bcc W(110) / one sheet of 2H-MoS2 / bcc W(110) junction, listed bottom to top, matched 6:5:6 in surface cells, largest strain 1.2%, twist angles 19° then 19° between close-packed rows of neighbouring layers, using the sheet's zigzag rows / PBEsol + Landauer transport (remark: the same calculation in r2SCAN missed its lab check on sharp joins of pure metals; an idealized interface) / areal resistance 3.03 fΩ m² / 1 − T̄ (T̄ = mean electron transmission probability) 72.8 % / specific Landauer conductance (per unit area) 0.2406 ×10¹⁵ S/m²